Simulation summary

gaseous SiH2(NH2), name: amidodihydridosilicon by ωB97M-V//ωB97X-D3(BJ) → weight of Si-centered 3p orbitals in the relaxed anion's excess-electron orbital 69 %, weight of Si-centered 3s orbitals in the relaxed anion's excess-electron orbital 19 %, weight of H-centered 1s orbitals in the relaxed anion's excess-electron orbital 8 %, root-mean-square radius of the excess electron's orbital at the optimized anion geometry 1.8 Å
dissociation of adsorbed CO₂ into adsorbed CO and O on the Co/Si-terminated CoSi₂(110) surface by r2SCAN+rVV10//rev-vdW-DF2 (remark: the same calculation in rev-vdW-DF2 missed its lab check) → activation barrier relative to the adsorbed reactant 0.59 eV, E_TS − E(gas-phase reactant) -0.38 eV
Ir (iridium) (space group #225), isolated 3.11 nm thick (111) slab, thickness 14 ML, temperature 300 K, current direction [12̄1] by r²SCAN (remark: not checked against measurements) → Sharvin conductance per width G_Sh/W at a Fermi-level offset of -0.2 eV 68.3 G₀/nm, Sharvin conductance per width G_Sh/W at a Fermi-level offset of -0.1 eV 67.8 G₀/nm, Sharvin conductance per width G_Sh/W at a Fermi-level offset of +0.1 eV 67.4 G₀/nm, Sharvin conductance per width G_Sh/W at a Fermi-level offset of +0.2 eV 65.9 G₀/nm
Cl-substituted β-Si₃N₄(101̄0) (0.8 N nm⁻² removed from the bare surface, 3 Cl added per N removed), reaction N(surface) + 3/2 Cl2(g) → 3 Cl(surface) + 1/2 N2(g), 1.32 nm² slab cell by RPBE//r2SCAN+rVV10 (remark: not checked against measurements; a rebuilt layer, which a real surface needn't reach) → coverage-averaged reaction energy, 0 → this coverage -8.98 eV
gas-phase electron-impact dissociative ionization Al(O)H + e⁻ → H⁺ + AlO + 2e⁻ by PBE0-D3(BJ)//ωB97X-D3(BJ) (remark: not checked against measurements) → thermochemical reaction threshold ΔE(0 K) 16.55 eV
the reaction Ti(NH3)Cl* → Ti(NH3)* + Cl* on N/Ti-terminated TiN(100) by rev-vdW-DF2 (remark: this method missed its lab check; the top lies below the separated reactants or products) → activation barrier relative to the adsorbed reactant 0.86 eV
gaseous NiCl2(py)⁺, doublet, cation of: dichloro(pyridine)nickel by ωB97X-D3(BJ) (remark: a ground state's spin is unsure) → zero-point vibrational energy (ZPVE) 2.572 eV
an isolated pair of neutral K atoms, lowest electronic state found, spin-unrestricted by scalar-relativistic r2SCAN → ⟨S**2⟩ at r = 0.2 Å 2.40, ⟨S**2⟩ at r = 0.25 Å 2.00, ⟨S**2⟩ at r = 0.3 Å 2.00, ⟨S**2⟩ at r = 0.35 Å 0.00, ⟨S**2⟩ at r = 0.4 Å 0.00, ⟨S**2⟩ at r = 0.45 Å 0.00